| Formula | Symmetry | System | Theory | out-of-plane strain normal to (0001) [%] |
|---|---|---|---|---|
| Fe2Si | P-3m1 | +1% biaxial strain in the (0001) plane | DFT (PBEsol) | -0.581 |
| Al3NP2 | P3m1 | biaxially strained by -1% in the (0001) plane | HSE06 hybrid DFT | 0.456 |
| MoTe2 | P-6m2 | biaxially strained by +1% in the (0001) plane | r2SCAN+rVV10 | -0.356 |
| Mg3Cd3Se2Te4 | P3m1 | +1% biaxial strain in the (0001) plane | r2SCAN meta-GGA | -0.819 |
| SnGe3 | R3m | biaxially strained by +0.5% in the (0001) plane | r2SCAN meta-GGA | -0.203 |
| MgZn4Se3Te2 | R3m | -2% biaxial strain in the (0001) plane | HSE06 hybrid DFT | 1.238 |
| Sn2SSeTe2 | P3m1 | biaxially strained by +1% in the (0001) plane | r2SCAN+D3(BJ) | -1.193 |
| KNa2LaI6 | R3 | biaxially strained by +1% in the (0001) plane | r2SCAN meta-GGA | -1.035 |
| ZrS2 | R-3m | biaxially strained by -3% in the (0001) plane | r2SCAN+D3(BJ) | 1.653 |
| GeC | P-6m2 | biaxially strained by -1% in the (0001) plane | r2SCAN meta-GGA | 0.167 |
| Rb3NbSeTe3 | R3m | -1.2% biaxial strain in the (0001) plane | r2SCAN meta-GGA | 0.956 |
| Cd4Zn3S6Se | R3m | biaxially strained by -0.5% in the (0001) plane | HSE06 hybrid DFT | 0.356 |
| Li10N3Br | P-6m2 | biaxially strained by -1% in the (0001) plane | HSE06 hybrid DFT | 0.135 |
| TiMo3S2Se6 | P3m1 | biaxially strained by -1.5% in the (0001) plane | r2SCAN+D3(BJ) | 0.598 |
| HfZrS3Te | P3m1 | biaxially strained by +0.75% in the (0001) plane | r2SCAN+D3(BJ) | -0.352 |
| GeAs2Te4 | R-3m | biaxially strained by +2.4% in the (0001) plane | r2SCAN+rVV10 | -2.830 |
| Al3AsSb2 | P3m1 | biaxially strained by -1.6% in the (0001) plane | r2SCAN meta-GGA | 0.822 |
| Hf3S2SeTe3 | R3 | biaxially strained by -2% in the (0001) plane | r2SCAN+D3(BJ) | 1.014 |
| HfTiS4 | P-3m1 | biaxially strained by +1.2% in the (0001) plane | r2SCAN+D3(BJ) | -0.531 |
| GaAl5PAs5 | P3m1 | biaxially strained by -2.4% in the (0001) plane | r2SCAN meta-GGA | 1.060 |
| 6H-SiC | - | biaxially strained by +2.4% in the (0001) plane | r2SCAN meta-GGA | -0.392 |
| GaAl2B2N5 | R3m | biaxially strained by -2.25% in the (0001) plane | DFT (PBEsol) | 0.755 |
| In2PAs | P3m1 | biaxially strained by +2.4% in the (0001) plane | r2SCAN meta-GGA | -1.217 |
| VCoGe | P63/mmc | biaxially strained by -1.6% in the (0001) plane | r2SCAN meta-GGA | 1.528 |